At the DFT-r2SCAN level, the (110) surface of C15 HfW2 (Fd-3m) shows a surface energy per unit area of 3.33 J m-2.
At the DFT-r2SCAN level, a (111)-oriented fcc La surface shows an electron work function of 3.23 eV. As measured, La (α, hexagonal, P63/mmc) has a work function of 3.5 eV.
At the PET-MAD, on a structure that it relaxed and DFT didn't level, the (001) surface of ScPt3B (Cmm2) shows a H adsorption energy from a machine-learned potential (structure relaxed with the same potential) of -0.53 eV, a CH$_3$ adsorption energy from relaxation with a machine-learned potential of 0.27 eV and a hydrogen adsorption energy minus CH$_3$ adsorption energy, relaxed and evaluated with a machine-learning interatomic potential of -0.80 eV.
At the DFT-r2SCAN level, Al2O3: α-Al2O3 with 1 C, 1 N and 1 O added, and 2 Al removed, in charge state −1, structure dc9c19 shows an energy change from the start of -0.48 eV.